First-principles data

With DFT (r2SCAN), we obtain for a neutral O-site vacancy (VO) in monoclinic Zn6Sr5NaO12 [P21] a change in net magnetic moment per vacancy of -2.27 Bohr magnetons.